Calculated properties

Task: estimate the DFT (r2SCAN) result for the (221) face of Co5Ge3 in Cmmm (outermost layer CoGe, subsurface Co3Ge).
Answer: surface relaxation Δz of the outer Co atoms (relative to the slab center, outward positive) -0.07 Å and surface relaxation Δz of the outer Ge atoms (relative to the slab center, outward positive) 0.07 Å

Q: What does r2SCAN+rVV10 with HSE06 band edges give for S on As's site in CdInAsS in R3m?
A: The transition level ε(+1/0) measured from the VBM is 0.91 eV and the transition level ε(+1/0) measured down from the CBM is 0.01 eV.

Task: estimate the hybrid DFT (HSE06) result for Al on Ge's site in alpha-cristobalite GeO2 in P41212 (remark: further charges may be stable).
Answer: transition level ε(0/−1) measured from the VBM 1.50 eV and transition level ε(0/−1) measured down from the CBM 3.94 eV

Q: What does DFT (r2SCAN) give for the (001) surface of beta-WB in Cmcm (ending in half a plane of WB over WB)?
A: The scalar surface stress ½ Tr f (positive if tensile) is 5.2 N/m.

Task: estimate the DFT (r2SCAN) result for the (100) face of L10 MnPd (outermost layer half a plane of Mn, subsurface Pd).
Answer: scalar surface stress ½ Tr f (positive if tensile) 1.6 N/m

Task: estimate the DFT (r2SCAN) result for Mn2Al3 in P4132.
Answer: mean atomic volume 14 Å3/atom

Task: estimate the DFT (r2SCAN) result for the (100) face of ZrCuSiAs-type LaZnAsO (outermost layer LaZnAsO, subsurface LaZnAsO).
Answer: surface relaxation Δz of the outer La atoms (relative to the slab center, outward positive) -0.18 Å, surface relaxation Δz of the outer Zn atoms (relative to the slab center, outward positive) -0.29 Å, surface relaxation Δz of the outer As atoms (relative to the slab center, outward positive) 0.07 Å and surface relaxation Δz of the outer O atoms (relative to the slab center, outward positive) -0.03 Å

Task: estimate the r2SCAN+rVV10 with HSE06 band edges result for F(S) in ordered ZnTe0.8S0.2 in Imm2 (at the defect's most favorable μ limit).
Answer: ΔHf (EF = E_VBM + Eg/2) 1.22 eV